First-principles data

- orthorhombic Ga2NiLa in Cmmm, +2.4% uniaxial strain along [010]: GGA-PBE atomic volume 20.3 Å³/atom
- monoclinic ZnAg2SiSe4 in C2, C2 order: HSE (remark: doubtful: it includes the strain energy of another functional's geometry) energy relative to the ordered I-4 structure 100.7 meV/atom